| formula | symmetry | system | method | remark | result |
|---|---|---|---|---|---|
| amorphous In-Zn oxide (In:Zn = 5:1) | - | Zn atom (bonded to 3 O; to 4 O without the defect; 2.44 Å from the defect) at an O vacancy (charge +2; the missing O was bonded to 1 In and 2 Zn; nearest metals In at 2.4 Å, Zn at 2.4 Å, Zn at 2.7 Å, In at 3.6 Å and In at 3.7 Å) | LAK on r2SCAN geometries | such values missed their lab check; a learned potential made the glass | QCC C_Q for Zn-67 51.0 MHz |
| the reaction WOI* → WI* + O* on Si-terminated tetragonal WSi2(112) | - | - | r2SCAN+rVV10//rev-vdW-DF2 | the same calculation in rev-vdW-DF2 missed its lab check; the saddle has no imaginary mode on a rigid slab; the barrier may be too low, as DFT didn't follow the whole path | barrier height from the adsorbed reactant to the transition state 1.28 eV |
| β-Ga2O3 | C2/m | Cr on Ga's site, charge 0, spin 3/2, on the Ga site with 6 O at a mean 2.00 Å, about Cs symmetry, nucleus: Ga with 4 O at 1.83 to 1.87 Å, 3.41 Å from the atom with the most spin, mean of 2 alike | DD-PBE0 on HSE06 geometries | the isotropic part lacks core polarization | isotropic hyperfine parameter a(⁶⁹Ga) 6.19 MHz; axial hyperfine coupling constant b of ⁶⁹Ga (with A∥ = a + 2b) 0.65 MHz |
| gaseous W(CO)5⁻ | - | anion of: pentacarbonyltungsten | ωB97M-V//ωB97X-D3(BJ) | - | ground-state multiplicity 2 |
| wurtzite CoO(0001) with 5.7 bridging OH per nm² (a model of native cobalt oxide) | - | reaction [C2H3O2]* + MoO2Cl2 → Cl* + [C2H3O2]MoO2Cl* at a full inhibitor layer of acetic acid (bound by AcOH + OH* → C2H3O2* + H2O; 5.7 per nm²), less one molecule per cell,, 1.40 nm² surface unit cell | optB88-vdW//r2SCAN+rVV10 | not checked against measurements; this method nearly closes the oxide's gap | ΔE_rxn (separated reactants → adsorbed products) -0.74 eV |
| low-density amorphous form of SiO2 | - | reaction Si-O + HF → Si-F + H-O of one molecule with one Si-O bond, one scissile bond of 1.61 Å selected for a low-lying transition state, with 4 O around the target Si and 2 Si around the leaving O, whose other bond is at 125° to it | r2SCAN+rVV10 | not checked against measurements; the glass is a bond-switching model | reactant complex energy with respect to the isolated molecule and the empty glass -0.29 eV |
| 2H-WSe2 (P63/mmc) with N on 1.56% of the Se sites (5.0×10²⁰ cm⁻³) | - | bulk layered crystal, periodic array of neutral dopants, at the undoped r2SCAN+rVV10 lattice, no spin-orbit coupling | LAK on r2SCAN+rVV10 geometries | not checked against measurements; its carriers are neither clearly free nor bound | magnetic moment per dopant atom 0.88 μB; N magnetic moment 0.14 μB; mag. moment on the atoms bonded to N 0.05 μB |
| SrTiO3 (perovskite, 8 f.u. cell, 3 Y in place of Sr, 3 Al in place of Ti) | - | one SQS supercell relaxed to zero stress, P1 symmetry | HSE06 on r2SCAN+rVV10 geometries | not checked against measurements | calculated bandgap energy 3.80 eV |
| a-InGaZnO (In:Ga:Zn = 2:1:1) | - | O atom (bonded to 2 In and 1 Ga at 1.89 to 2.08 Å), quenched, defect-free, sample ID 6 | DFT-r2SCAN | such values missed their lab check; a learned potential made the glass | oxygen-17 quadrupolar coupling C_Q 3.98 MHz; asymmetry ηQ of the quadrupole coupling tensor 0.77 |
| Si-N cleavage reaction in the SiN_x wet etch by aqueous HF (model cluster SiH(OH)2-NHSiH3) | - | microsolvated by 3 extra waters, 1 mol/L etchant, associative route | DLPNO-CCSD(T)/CBS//B3LYP-D4 plus ωB97M-V/SMD solvation | this method missed its lab check | Gibbs free energy of the reactant complex relative to the separated reactants at 25 °C 25.3 kJ mol⁻¹; G(TS1) − G(separated reactants) for Si–F formation at 25 °C 55.9 kJ mol⁻¹; G_rel of the intermediate (adduct, 25 °C, separated reactants as reference) -15.0 kJ mol⁻¹; relative free energy of TS2 at 25 °C (Si-N cleavage, separated reactants taken as zero) -12.1 kJ mol⁻¹; G_rel of the product complex (25 °C, reference: infinitely separated reactants) -37.5 kJ mol⁻¹ |
| amorphous Al2O3 with 7.2 F per nm² | - | reaction MoF6 → MoF5* + F*, 1.11 nm² cell, gas at 10 Pa | transition-state theory on rev-vdW-DF2//r2SCAN+rVV10 | this method missed its lab check on sticking probabilities; a lower, reacted state exists; one patch of a glass that a learned potential made; the slab has a lower form | log10 of the reverse rate constant in s⁻¹ at 250 °C 11.1 |
| O(2×1)/Mo(110) with threefold-hollow adsorption at θ_O = 0.5 | - | C atom (bonded to 3 H and C; one of 2 alike) of intact adsorbed acetone, surface coverage 0.89 nm⁻² | RPBE ΔSCF on r2SCAN+rVV10 geometries | - | C 1s core-level binding energy relative to EF (calibrated against one experimental peak) 285.33 eV |
| a-InGaZnO (In:Ga:Zn = 1:3:2) | - | In atom (neighbours O at 2.11, 2.15, 2.19, 2.20, 2.24 and 2.28 Å; nearest metal Ga at 3.01 Å), quenched, defect-free, sample ID 5 | HSE06 ΔSCF on r2SCAN geometries | not checked against measurements; a learned potential made the glass | In 3d binding energy relative to the average for indium in the defect-free film 0.07 eV |
| amorphous TiO2 with 4.1 OH per 100 Å² of surface | - | reaction [C5H7O2]* + Ru(tmm)(CO)3 → [C5H7O2]Ru(tmm)(CO)2* + CO (Ru(tmm)(CO)3 = tricarbonyl(trimethylenemethane)ruthenium) at a full inhibitor layer of acetylacetone (enol) (bound by Hacac + OH* → C5H7O2* + H2O; 2.0 per nm²), at a gas pressure of 10 Pa, in a 1.46 nm² simulation cell | transition-state theory on HSE06-D3(BJ)//r2SCAN+rVV10 | not checked against measurements; one patch of a glass that a learned potential made; with estimated vibrations | log10 of the net turnover frequency in s⁻¹ at 150 °C, neglecting competing reactions -12.5; log10 of the net turnover frequency in s⁻¹ at 250 °C, neglecting competing reactions -10.3; log10 of the net turnover frequency in s⁻¹ at 350 °C, neglecting competing reactions -8.8 |
| isolated slab with 4 metal-atom layers built from bulk Fm-3m ZrO2 in the (111) orientation | - | bare surfaces, constrained to its original symmetry | one-shot HSE06 on r2SCAN+rVV10 orbitals and geometries | not checked against measurements; keeps its phase only while its symmetry is held | surface energy per unit area (mean of both faces) 0.97 J/m²; energy above the bulk monoclinic (P21/c) polymorph 511.7 meV per cation |
| the reaction iPr-amd* → CH3CH(CH3)NCCH3* + CH3CH(CH3)N* on Al-terminated θ-CuAl2(001) | - | iPr-amd: N,N'-diisopropylacetamidinate | RPBE//rev-vdW-DF2 | - | barrier height from the adsorbed reactant to the transition state 0.70 eV |